{"compound": "A-type La₂O₃", "system": "Zr substitutional on La, Δμ at the growth limit of lowest defect ΔHf", "method": "r2SCAN with HSE06 band edges", "remark": "further charges may be stable", "midgap formation energy [eV]": -0.50}